DFT results

| crystal | system | functional | remark | result |
|---|---|---|---|---|
| amorphous Ga-Zn oxide (Ga:Zn = 1:1) | Ga atom (with a share of the trapped electrons; neighbours O at 1.88, 1.91 and 1.92 Å; nearest metal Ga at 2.54 Å; 1.66 Å from the defect) at an O vacancy (charge 0; the missing O was bonded to 2 Ga and 1 Zn; nearest metals Ga at 1.5 Å, Ga at 1.7 Å, Zn at 2.5 Å, Ga at 3.5 Å and Ga at 3.8 Å) | LAK on r2SCAN geometries | such values missed their lab check; a learned potential made the glass | ⁷¹Ga NMR quadrupolar coupling parameter C_Q -15.5 MHz; quadrupolar asymmetry parameter ηQ 0.74 |
| a-InGaZnO₄ at a low density of 5.53 g/cm³ | Ga atom (bonded to 4 O; 2.93 Å from the defect) at an O vacancy with one H 2.2 Å away (charge -1; as H on metal; the missing O was bonded to 2 In and 1 Ga; the metals nearest to the vacant site are In at 1.4 Å, In at 1.9 Å, Ga at 2.9 Å, Zn at 3.0 Å and Ga at 3.1 Å) | LAK on r2SCAN geometries | such values missed their lab check; a learned potential made the glass; it may ionize in a larger cell; metals trap two of the electrons, and in HSE06 such forms are almost never as stable as charge +1 | ⁷¹Ga NMR quadrupolar coupling parameter C_Q 14.6 MHz |
| amorphous oxide of In and Ga in the atomic ratio 1:1 | Ga atom (bonded to 4 O; 2.76 Å from the defect) at an O vacancy (charge +2; the missing O was bonded to 3 Ga; nearest metals Ga at 2.2 Å, Ga at 2.2 Å, Ga at 2.8 Å, Ga at 2.9 Å and Ga at 3.5 Å) | DFT (r2SCAN) | such values missed their lab check; a learned potential made the glass | ⁷¹Ga NMR quadrupolar coupling parameter C_Q 16.8 MHz; quadrupolar asymmetry parameter ηQ 0.11 |
| amorphous oxide of Ga and Zn in the atomic ratio 5:1 | Ga atom (bonded to 4 O; 3.60 Å from the defect) at interstitial H (charge -1; as a hydroxyl; nearest metals Ga at 2.4 Å, Ga at 2.5 Å, Ga at 2.6 Å, Ga at 2.6 Å and Ga at 2.9 Å) | HSE06 on r2SCAN geometries | such values missed their lab check; a learned potential made the glass; metals trap two of the electrons; includes a lasting rearrangement of the glass | ⁷¹Ga NMR quadrupolar coupling parameter C_Q 19.3 MHz |
| amorphous oxide of In and Ga in the atomic ratio 2:1 | Ga atom (bonded to 5 O; 2.57 Å from the defect) at an O vacancy (charge +2; the missing O was bonded to 1 In and 2 Ga; nearest metals Ga at 2.1 Å, In at 2.2 Å, Ga at 2.6 Å, Ga at 2.8 Å and In at 3.6 Å) | DFT (r2SCAN) | such values missed their lab check; a learned potential made the glass; includes a lasting rearrangement of the glass | ⁷¹Ga NMR quadrupolar coupling parameter C_Q 26.7 MHz; quadrupolar asymmetry parameter ηQ 0.54 |
| amorphous InGaZnO_x (In/Ga/Zn molar ratio 1/4/1) | Ga atom (bonded to 4 O; 3.05 Å from the defect) at an O vacancy (charge +2; the missing O was bonded to 3 Ga; nearest metals Ga at 2.3 Å, Ga at 2.3 Å, Ga at 2.9 Å, Zn at 3.0 Å and Ga at 3.0 Å) | LAK on r2SCAN geometries | such values missed their lab check; a learned potential made the glass; includes a lasting rearrangement of the glass | ⁷¹Ga NMR quadrupolar coupling parameter C_Q -16.9 MHz |
| amorphous In-Ga-Zn oxide (In:Ga:Zn = 2:1:3) | Ga atom (bonded to 4 O at 1.82 to 1.90 Å) (the higher in coupling of 2 such), defect-free, quenched sample 7 | r2SCAN with semicore states | such values missed their lab check; a learned potential made the glass | ⁷¹Ga NMR quadrupolar coupling parameter C_Q 21.3 MHz |
| amorphous oxide of In and Ga in the atomic ratio 1:2 | Ga atom (bonded to 5 O; 3.80 Å from the defect) at interstitial H (charge +1; as a hydroxyl; nearest metals Ga at 2.5 Å, In at 2.9 Å, In at 2.9 Å, Ga at 3.0 Å and Ga at 3.2 Å) | DFT (r2SCAN) | such values missed their lab check; a learned potential made the glass; the structure isn't a minimum in HSE06 | ⁷¹Ga NMR quadrupolar coupling parameter C_Q 11.8 MHz; quadrupolar asymmetry parameter ηQ 0.65 |
| amorphous In-Ga-Zn oxide (In:Ga:Zn = 3:1:1) | Ga atom (bonded to 5 O; 3.36 Å from the defect) at an O vacancy holding two H (charge 0; as two H on metals; the missing O was bonded to 2 In and 1 Ga; nearest metals In at 1.8 Å, Ga at 2.0 Å, In at 2.9 Å, Zn at 3.1 Å and In at 3.3 Å) | HSE06 on r2SCAN geometries | such values missed their lab check; a learned potential made the glass; includes a lasting rearrangement of the glass | ⁷¹Ga NMR quadrupolar coupling parameter C_Q -18.1 MHz |
| amorphous Ga2O3 | Ga atom (with a share of the trapped electrons; neighbours O at 1.86, 1.88 and 2.12 Å; nearest metal Ga at 2.37 Å; 1.75 Å from the defect) at an O vacancy with one H 3.0 Å away (charge -1; as H on metal; the missing O was bonded to 3 Ga; the metals nearest to the vacant site are Ga at 1.0 Å, Ga at 1.8 Å, Ga at 2.5 Å, Ga at 3.0 Å and Ga at 3.2 Å) | DFT (r2SCAN) | such values missed their lab check; a learned potential made the glass; metals trap two of the electrons; includes a lasting rearrangement of the glass | ⁷¹Ga NMR quadrupolar coupling parameter C_Q -33.7 MHz; quadrupolar asymmetry parameter ηQ 0.89 |
| amorphous In-Ga-Zn oxide (In:Ga:Zn = 3:2:1) | Ga atom (bonded to 4 O at 1.80 to 1.88 Å), defect-free, quenched sample 8 | LAK on r2SCAN geometries | such values missed their lab check; a learned potential made the glass; the sign means little, as η is near 1 | ⁷¹Ga NMR quadrupolar coupling parameter C_Q -15.5 MHz |
| amorphous oxide of In and Ga in the atomic ratio 1:5 | Ga atom (bonded to 4 O; 3.63 Å from the defect) (the higher in coupling of 2 such) at an O vacancy holding one H (charge -1; as H on metal; the missing O was bonded to 3 Ga; nearest metals Ga at 1.6 Å, Ga at 1.8 Å, Ga at 2.5 Å, Ga at 3.4 Å and Ga at 3.6 Å) | HSE06 on r2SCAN geometries | such values missed their lab check; a learned potential made the glass; metals trap two of the electrons, and in HSE06 such forms are almost never as stable as charge +1 | ⁷¹Ga NMR quadrupolar coupling parameter C_Q 34.0 MHz |